{"compound": "trigonal Mo2Te3Se", "space_group": "#156", "method": "r²SCAN with spin–orbit coupling", "remark": "The undoped crystal's own electrons and holes change the coefficient by 10 μV/K or more up to 10¹⁸ per cm³ at 600 K and up to 10¹⁹ at 900 K, and the second set's often at heavier doping and lower temperature too. Those values, of which some even have their sign reversed, hang on the gap, and on giving electrons and holes the same relaxation time. r2SCAN usually makes a gap too narrow. HSE06 gives these bands a gap of 0.95 eV", "undoped conductivity over relaxation time (c, 300 K) [×10¹⁸ per Ω m s]": 4.4e-07, "undoped conductivity over relaxation time (c, 900 K) [×10¹⁸ per Ω m s]": 0.054}
{"compound": "monoclinic KNa2HgF8", "space_group": "#10", "method": "r²SCAN shifted to the HSE06 gap", "refractive index at long wavelengths": 1.69, "electronic permittivity": 2.86, "refractive index at 589 nm": 1.81, "birefringence at long wavelengths": 0.203, "birefringence at 589 nm": 0.278, "onset of direct absorption at 1 per μm [eV]": 2.66}
{"compound": "Ba6Nb2O11", "space_group": "P1", "system": "electrons", "method": "r²SCAN with spin–orbit coupling", "highest power factor over relaxation time (300 K) [×10¹⁰ W/(m K² s)]": 6.9, "highest power factor over relaxation time (600 K) [×10¹⁰ W/(m K² s)]": 9.9, "highest power factor over relaxation time (900 K) [×10¹⁰ W/(m K² s)]": 9.7}
{"compound": "La6RhAu2", "space_group": "P21/c", "system": "197Au Mössbauer spectrum", "method": "DFT (r2SCAN)", "quadrupole splitting (Au) [mm/s]": 1.77, "field gradient Vzz (Au) [×10²¹ V/m²]": 14.7, "field gradient's asymmetry (Au)": 0.92}
{"compound": "rhombohedral perovskite lanthanum aluminum oxide", "system": "Sr–Ca defect pair (Sr_{La}–Ca_{La})", "method": "hybrid DFT (HSE06)", "remark": "the host may rearrange around Ca_La–Sr_La(0)", "binding energy (positive if they attract) (Ca_La(0) + Sr_La(0) → Ca_La–Sr_La(0)) [eV]": 0.62}
{"compound": "Cl as an interstitial at the interface of MoSi2(110) on Si(111)", "system": "1.95×10¹⁴ per cm²", "method": "DFT (r2SCAN)", "remark": "another sort of site lies lower; a nearly equal site gives another shift; the contact is strongly strained; a lone dopant may differ; an idealized interface; this method failed its lab check", "segregation energy (from the interior of MoSi2) [eV]": -9.07, "partition energy (inside MoSi2 less inside Si) [eV]": 6.66}
{"compound": "Sc2AuSe", "space_group": "Cmcm", "system": "197Au Mössbauer spectrum", "method": "DFT (r2SCAN)", "quadrupole splitting (Au) [mm/s]": -2.82, "field gradient Vzz (Au) [×10²¹ V/m²]": -24.5, "field gradient's asymmetry (Au)": 0.73}
{"compound": "IrPd12Pt3", "space_group": "P4/mmm", "system": "193Ir Mössbauer spectrum", "method": "DFT (r2SCAN)", "quadrupole splitting (Ir) [mm/s]": 0.14}
{"compound": "rhombohedral CsUS2", "space_group": "#166", "method": "r²SCAN+rVV10", "site moments (U) [μB]": 2.54, "site moments (S) [μB]": -0.03}
{"compound": "Fm-3m PbS(110) on Ia-3d Gd3Ga5O12(110)", "method": "r²SCAN+rVV10 with HSE06 band edges", "remark": "4f levels left out; this method missed its lab check", "conduction offset (film less substrate) [eV]": -1.77}
{"compound": "rhombohedral Bi3SbTe6", "space_group": "#166", "method": "HSE06 with spin–orbit coupling", "undoped Seebeck coefficient (900 K) [μV/K]": 11}
{"compound": "Pd(110)/1L-MoS2", "method": "r²SCAN+rVV10", "change of vacuum level on adding the sheet [eV]": 0.222}
{"compound": "orthorhombic Mg3IrGa", "space_group": "#59", "system": "193Ir Mössbauer spectroscopy", "method": "DFT (r2SCAN)", "quadrupole splitting (Ir) [mm/s]": 1.62, "field gradient Vzz (Ir) [×10²¹ V/m²]": 10.1, "field gradient's asymmetry (Ir)": 0.49}
{"compound": "Ca4IrAg", "space_group": "C2/c", "method": "DFT (r2SCAN)", "field gradient Vzz (Ir) [×10²¹ V/m²]": -30.4, "field gradient's asymmetry (Ir)": 0.10, "quadrupole coupling size (Ir) [MHz]": 600, "highest NQR line (Ir) [MHz]": 301}
{"compound": "orthorhombic BaCa2Au", "space_group": "#63", "system": "197Au Mössbauer spectroscopy", "method": "DFT (r2SCAN)", "quadrupole splitting (Au) [mm/s]": 1.44, "field gradient Vzz (Au) [×10²¹ V/m²]": 12.9, "field gradient's asymmetry (Au)": 0.60}
{"compound": "tetragonal Fe4AuAl5", "space_group": "#123", "method": "DFT (r2SCAN)", "field gradient Vzz (Au) [×10²¹ V/m²]": -8.80, "field gradient's asymmetry (Au)": 0.00, "quadrupole coupling size (Au) [MHz]": 116, "highest NQR line (Au) [MHz]": 58.2}
{"compound": "rhombohedral AuGaS2", "space_group": "#166", "method": "DFT (r2SCAN)", "field gradient Vzz (Au) [×10²¹ V/m²]": -48.2, "field gradient's asymmetry (Au)": 0.00, "quadrupole coupling size (Au) [MHz]": 637, "highest NQR line (Au) [MHz]": 319}
{"compound": "rhombohedral ZFO (ZnFe2O4)", "space_group": "#160", "method": "DFT (r2SCAN)", "Curie temperature [K]": 332, "mean field temperature [K]": 623, "spin wave stiffness [meV Å²]": 103, "exchange stiffness [pJ/m]": 2.8, "measured": "ZnFe2O4 (spinel, Fd-3m): Curie temperature = 60 °C (rapidly quenched; otherwise nonmagnetic)"}
{"compound": "tetragonal NpPt5Si", "space_group": "#123", "method": "DFT (r2SCAN)", "field gradient Vzz (Si) [×10²¹ V/m²]": 0.72}
{"compound": "Co2FeO4", "space_group": "P4122", "method": "r²SCAN+U", "mean Bader charge (Co) [e]": 1.44, "mean Bader charge (Fe) [e]": 1.91, "mean Bader charge (O) [e]": -1.20}
{"compound": "tetragonal Sc2CrRh9", "space_group": "#123", "method": "r²SCAN with spin–orbit coupling", "magnetic anisotropy constant [MJ/m³]": -0.19, "magnetic anisotropy energy [meV per magnetic atom]": -0.20}
{"compound": "ScPdAu", "space_group": "Cmcm", "method": "DFT (r2SCAN)", "field gradient Vzz (Au) [×10²¹ V/m²]": -23.2, "field gradient's asymmetry (Au)": 0.05, "quadrupole coupling size (Au) [MHz]": 307, "highest NQR line (Au) [MHz]": 154}
{"compound": "orthorhombic Co2Pt", "space_group": "#63", "method": "r²SCAN with spin–orbit coupling", "orbital moments (spins along a, Co) [μB]": 0.073, "orbital moments (spins along a, Pt) [μB]": 0.082, "orbital moments (spins along c, Co) [μB]": 0.067, "orbital moments (spins along c, Pt) [μB]": 0.098}
{"compound": "tetragonal manganese aluminum (MnAl)", "space_group": "#141", "method": "r²SCAN with spin–orbit coupling", "orbital moments (spins along c, Mn) [μB]": 0.011, "orbital moments (spins along a, Mn) [μB]": 0.015}